When a neutral Te-site vacancy (V_{Te}) (site 2 of 2) in ordered W₀.₅Mo₀.₅STe [P3̄m1] (48-atom cell) is calculated with r2SCAN+rVV10, the mean radial shift ⟨Δr⟩ of the defect's first neighbours (negative if inward) is -0.100 angstrom and the maximum change in position of a host atom is 0.130 angstrom.
When a neutral Pt-site vacancy (V_{Pt}) in rhodium platinum germanide (RhPtGe) [F4̄3m] (24-atom cell) is calculated with r2SCAN meta-GGA, the mean radial shift ⟨Δr⟩ of the defect's first neighbours (negative if inward) is -0.059 angstrom and the maximum change in position of a host atom is 0.059 angstrom.
When a neutral In-site vacancy (V_{In}) (site 1 of 7) in ordered In₀.₈₇₅Ga₀.₁₂₅As₀.₁₂₅Sb₀.₈₇₅ [P1] (48-atom cell) is calculated with GGA-PBEsol, the mean radial shift ⟨Δr⟩ of the defect's first neighbours (negative if inward) is -0.513 angstrom and the maximum change in position of a host atom is 0.561 angstrom.
We ran r2SCAN+D3(BJ) on neutral Ta on the W site (Ta_{W}) (site 1 of 2) in ordered TaWS₂.₅Se₁.₅ [P3m1] (36-atom cell) and found that its mean radial shift ⟨Δr⟩ of the defect's first neighbours (negative if inward) is 0.029 angstrom and its maximum change in position of a host atom is 0.051 angstrom.
We ran GGA-PBEsol on a neutral Se-site vacancy (V_{Se}) (site 3 of 3) in Ag₂FeGeSe₄ [Pmn2₁] (32-atom cell) and found that its mean radial shift ⟨Δr⟩ of the defect's first neighbours (negative if inward) is -0.665 angstrom and its maximum change in position of a host atom is 1.311 angstrom.
We ran r2SCAN meta-GGA on a neutral O-site vacancy (V_{O}) (site 3 of 8) in niobium titanium oxide (NbTi₃O₈) [Cm] (36-atom cell) and found that its mean radial shift ⟨Δr⟩ of the defect's first neighbours (negative if inward) is -0.003 angstrom and its maximum change in position of a host atom is 0.167 angstrom.
When neutral Pt on the Ni site (Pt_{Ni}) in zirconium platinum nickel germanide (Zr₂PtNiGe₄) [Pm] (32-atom cell) is calculated with GGA-PBEsol, the mean radial shift ⟨Δr⟩ of the defect's first neighbours (negative if inward) is 0.101 angstrom and the maximum change in position of a host atom is 0.134 angstrom.
We ran GGA-PBEsol on a neutral Cd-on-Te antisite (next to 1 Cd and 3 Pb) in PbCd2Te3 [Pmn21] (24-atom cell) and found that its mean radial shift ⟨Δr⟩ of the defect's first neighbours (negative if inward) is 0.276 angstrom and its maximum change in position of a host atom is 0.664 angstrom.
When a neutral Y-site vacancy (V_{Y}) in Y₂AgCu₄Ga₃ intermetallic [P4̄m2] (30-atom cell) is calculated with r2SCAN meta-GGA, the mean radial shift ⟨Δr⟩ of the defect's first neighbours (negative if inward) is -0.002 angstrom and the maximum change in position of a host atom is 0.083 angstrom.
When a neutral Ir-site vacancy (V_{Ir}) in Ir₄Ni₅ intermetallic [I4/mmm] (27-atom cell) is calculated with r2SCAN meta-GGA, the mean radial shift ⟨Δr⟩ of the defect's first neighbours (negative if inward) is -0.036 angstrom and the maximum change in position of a host atom is 0.060 angstrom.
We ran r2SCAN meta-GGA on a neutral Zr-site vacancy (V_{Zr}) in zirconium titanium silicide (ZrTiSi) [P31m] (27-atom cell) and found that its mean radial shift ⟨Δr⟩ of the defect's first neighbours (negative if inward) is -0.011 angstrom and its maximum change in position of a host atom is 0.117 angstrom.
When a neutral Cs-site vacancy (V_{Cs}) (next to 2 Cs, 6 Rb and 6 Sb) in cesium rubidium copper antimonide (Cs₃Rb₂CuSb₂) [R3̄m] (32-atom cell) is calculated with r2SCAN meta-GGA, the mean radial shift ⟨Δr⟩ of the defect's first neighbours (negative if inward) is -0.110 angstrom and the maximum change in position of a host atom is 0.270 angstrom.